DFT results

formula	symmetry	case	functional	remark	maximum site-projected spin moment [μ_B]
scheelite-type calcium molybdate	I4₁/a	tantalum on the calcium site (TaCa), 1 out of 4	r²SCAN	doubtful: the result may have an error that comes from the set-up or the analysis	0.595